Simulation summary

binary-encounter-Bethe (BEB) theory on G0W0 levels//ωB97X-D3(BJ) gives gaseous InH2Br (name: bromodihydridoindium) (remark: not checked against measurements) a total electron impact ionisation cross-section at 12 eV of 0.633 Å², a total electron impact ionisation cross-section at 15 eV of 2.28 Å², a total electron impact ionisation cross-section at 20 eV of 4.65 Å², a total electron impact ionisation cross-section at 30 eV of 7.38 Å², a total electron impact ionisation cross-section at 50 eV of 9.35 Å² and a total electron impact ionisation cross-section at 70 eV of 9.55 Å².
r2SCAN+rVV10 gives one Ne atom in amorphous Ta2O5 (at one cell's bottleneck, in a ring of 5 Ta and 5 O atoms, centred 1.72 Å from the nearest atom of the undisturbed glass, closest contact Ne to O 2.23 Å, at the transition state) (remark: a learned potential made the glass; the top is approximate, as no saddle converged) a highest harmonic frequency from the guest-only partial Hessian of 380 cm⁻¹ and a 2nd largest harmonic wavenumber of the guest species with the host immobilized of 230 cm⁻¹.
PBEsol predicts that the band of the twist of NH2 bonded to Ga and Hf (mixed with the rock of NH2 bonded to Ga; one mode per cell) at the reacting site after the step N-H* + HfCl4 → N-HfCl3* + HCl on GaN(10-10), with one NH2 on each top Ga and one H on each top N (1.0 nm² cell) (remark: not checked against measurements; the product may have lower forms) has an integrated IR absorption intensity per cell, polarised along the surface normal of 5.2 km/mol.
PBEsol on r2SCAN geometries gives iridium diffusion via vacancies in HfN (hafnium nitride) (space group Fm-3m) (at a N lattice site with a paired N vacancy, rich limits bounded by the pure elements or by spontaneously forming vacancies, no competing compounds included) (remark: the same calculation in r2SCAN missed its lab check; diffusion in real samples may be far faster) a Q with thermal equilibrium vacancies (Hf-rich limit) of 3.38 eV and a Q with thermal equilibrium vacancies (N-rich limit) of 5.28 eV.
ωB97M-V/SMD//B3LYP-D4 predicts that aqueous Si–H bond cleavage in SiH3-H by H2O with the assistance of NH3 (1 M etchant, 3 more waters treated explicitly, associative channel) (remark: this method missed its lab check; no saddle was found, so a constrained structure stands in for it) has an electronic energy of TS2 (Si-H bond cleavage) relative to the separated reactants of 56.6 kJ/mol.
PBEsol at r2SCAN's lattice gives a vacant germanium site neighboring hydrogen in an interstitial position in α-quartz GeO2 (space group P3121) (charge -1, C1 symmetry, local vibrational mode: the 2nd highest of 5, a bend or wag of H across its bond to O) a harmonic frequency calculated in the 72-atom host supercell with one k-point of 1265 cm⁻¹.
HSE06 gives Ge on La's site in hexagonal La2O3 (space group P-3m1) (charge 0, spin 1/2, about C3v symmetry, nucleus: La with 7 O at 2.35 to 2.67 Å, 3.48 Å from the atom with the most spin, mean of 3 alike) (remark: this charge is never the stable one) an atomic spin population (Voronoi partitioning) of 0.005 electrons, an integrated d spin density inside the atomic PAW sphere of 0.002 electrons and a f-orbital spin population in the atom's PAW sphere of 0.001 electrons.
LAK on r2SCAN geometries predicts that an O atom (bonded to 2 In and 2 Zn; 3.64 Å from the defect) at interstitial H (charge +1; as a hydroxyl; nearest metals Zn at 2.5 Å, In at 2.6 Å, In at 2.6 Å, In at 3.0 Å and Zn at 3.2 Å) in amorphous In-Zn mixed oxide with a molar In-to-Zn ratio of 5:1 (remark: such values missed their lab check; a learned potential made the glass; the sign means little, as η is near 1) has a ¹⁷O quadrupole coupling constant (C_Q) of 1.63 MHz.
RPBE on rescaled r2SCAN geometries gives the Cl-O pair (Cl on Rh's site and interstitial O) in Rh (space group Fm-3m) (108-site supercell, 4.24 Å apart, sharing 1 host neighbour, O beside 4 Rh) (remark: not checked against measurements; the interaction reaches far, so further shells and periodic images may matter) a binding energy (positive for attraction) of 0.096 eV.
ωB97M-V/C-PCM//B3LYP-D4 gives Si-N bond scission by aqueous HF in Si(OH)3-NHSi(NH2)3 (a model cluster for Si3N4) (1 M etchant, 3 more waters treated explicitly, associative channel) (remark: this method missed its lab check; the change with temperature is unreliable; ωB97M-V's Si-N barriers are far below those from measured etch rates) a log10 of the per-bond transition state theory rate in s⁻¹ at 80 °C in 1 M etchant of 6.5.
r2SCAN predicts that hydrogen in an interstitial position neighboring hydrogen in an interstitial position in rhombohedral LaAlO3 (space group R-3c) (defect charge of 0) (remark: such values missed their lab check, which had only other elements) has a La 3d ΔBE (initial state, defective minus perfect crystal, 2-atom average at 2.1 Å from the defect center) of -0.14 eV and an Al 2p ΔBE (initial state, defective minus perfect crystal, 4-atom average at 2.7 Å from the defect center) of 0.10 eV.
one-shot HSE06 on r2SCAN+rVV10 orbitals and geometries gives a free-standing (111) film of 5 cation layers cut from non-polar orthorhombic (Pbcn) HfO2 (indexed on a 4.9 × 5.7 × 5.2 Å cell, at -3% biaxial strain, bare) (remark: not checked against measurements; it may have no barrier to the lower form; only metastable) a surface formation energy (mean of both faces, relative to the equally strained crystal) of 1.36 J/m2 and an energy relative to the unstrained bulk monoclinic (P21/c) phase of 528.9 meV per cation.